First-principles data

monoclinic Ag2 Au1 Cl8 Na1 (P2/m) / r²SCAN+rVV10 / size of the spin moment per silver atom with spin-orbit interaction included: 0.36 μB
tetragonal Au4 Ni1 Pd5 (P4/mmm) / r2SCAN / size of the spin moment per nickel atom with spin-orbit interaction included: 1.12 μB
tetragonal Mn2 Ni9 Sn1 (P4/mmm) / r2SCAN / size of the spin moment per manganese atom with spin-orbit interaction included: 3.55 μB / total m_s (with SOC): 11.86 μB per formula unit
tetragonal In1 Pt1 Rh2 (I-4m2) / r2SCAN / size of the spin moment per platinum atom with spin-orbit interaction included: 0.16 μB / total m_s (with SOC): 1.13 μB per formula unit
monoclinic Ag2 Pu1 Rb2 Te4 (C2/m) / r²SCAN+rVV10 / size of the spin moment per plutonium atom with spin-orbit interaction included: 4.45 μB
Gd2(CN2)NI (Cmmm) / r2SCAN / size of the spin moment per gadolinium atom with spin-orbit interaction included: 6.82 μB
Ra2PuO2(PO4)2 (C2/m) / r²SCAN+U / size of the spin moment per plutonium atom with spin-orbit interaction included: 1.56 μB / total m_s (with SOC): 1.92 μB per formula unit
tetragonal Au1 Cr1 Sn4 (P4/mcc) / r2SCAN / size of the spin moment per chromium atom with spin-orbit interaction included: 3.10 μB
CsPuSeS (R3m) / r²SCAN+rVV10 / size of the spin moment per plutonium atom with spin-orbit interaction included: 4.59 μB / total m_s (with SOC): 4.85 μB per formula unit
Ba3PbFe2O9 (P-3m1) / r²SCAN+U / size of the spin moment per iron atom with spin-orbit interaction included: 3.57 μB / total m_s (with SOC): 8.00 μB per formula unit
trigonal I1 Ni1 O6 Tl1 (P312) / r2SCAN / size of the spin moment per nickel atom with spin-orbit interaction included: 1.62 μB
rhombohedral Cu1 Mn1 S1 Te1 (R3m) / r2SCAN / size of the spin moment per manganese atom with spin-orbit interaction included: 4.10 μB
FeSnCl4 (P21/c) / r²SCAN+U+rVV10 / size of the spin moment per iron atom with spin-orbit interaction included: 3.57 μB
monoclinic Co1 Cs1 I4 Li1 (P21/m) / r²SCAN+U+rVV10 / size of the spin moment per cobalt atom with spin-orbit interaction included: 2.56 μB
tetragonal Co1 Mn1 Sb1 (P4/nmm) / r2SCAN / size of the spin moment per manganese atom with spin-orbit interaction included: 3.80 μB / size of the spin moment per cobalt atom with spin-orbit interaction included: 1.24 μB / total m_s (with SOC): 5.07 μB per formula unit
monoclinic Cl2 Co1 F2 Tl2 (C2/m) / r²SCAN+U+rVV10 / size of the spin moment per cobalt atom with spin-orbit interaction included: 2.55 μB
monoclinic Br6 In3 Np1 (P21/c) / r²SCAN+U / size of the spin moment per neptunium atom with spin-orbit interaction included: 3.65 μB / total m_s (with SOC): 3.88 μB per formula unit
Sr2PtRhO6 (C2/m) / r2SCAN / size of the spin moment per rhodium atom with spin-orbit interaction included: 0.47 μB
orthorhombic Ag1 Np1 S4 Ti1 (Imma) / r2SCAN / size of the spin moment per neptunium atom with spin-orbit interaction included: 3.11 μB / size of the spin moment per titanium atom with spin-orbit interaction included: 0.43 μB / total m_s (with SOC): 3.87 μB per formula unit
monoclinic Au2 Eu1 O16 S4 (C2/m) / r2SCAN / size of the spin moment per europium atom with spin-orbit interaction included: 6.33 μB / size of the spin moment per gold atom with spin-orbit interaction included: 0.01 μB / total m_s (with SOC): 6.42 μB per formula unit
orthorhombic Np1 Os1 Si1 (Pnma) / r2SCAN / size of the spin moment per neptunium atom with spin-orbit interaction included: 3.00 μB
AgHf2TeO8 (Cmmm) / r2SCAN / size of the spin moment per silver atom with spin-orbit interaction included: 0.44 μB
tetragonal Fe1 Ir1 O4 (I41md) / r²SCAN+U / size of the spin moment per iron atom with spin-orbit interaction included: 3.88 μB / size of the spin moment per iridium atom with spin-orbit interaction included: 0.39 μB
triclinic Li1 Np1 O6 V1 (P-1) / r²SCAN+U / size of the spin moment per neptunium atom with spin-orbit interaction included: 0.74 μB / total m_s (with SOC): 0.93 μB per formula unit